First-principles data

At the DFT-r2SCAN level, Pt_{i} migration in corundum (aluminum oxide) (path: the lowest for long-range travel, charge +2) (remark: a change of spin could lower the barrier; not checked against measurements) shows a migration energy of 2.67 eV. At the PBEsol on r2SCAN geometries level, vacancy-mediated migration of Cd in zirconium carbide (ZrC) (Fm-3m) (on the Zr sublattice, in a pair with one Zr vacancy) (remark: not checked against measurements; an upper bound; a lower path may be missing; activation energies built on it missed their lab check) shows a migration energy for three-dimensional diffusion of 5.64 eV and an energy of the highest solute–vacancy exchange transition state above the lowest-energy solute–vacancy pair of 4.19 eV.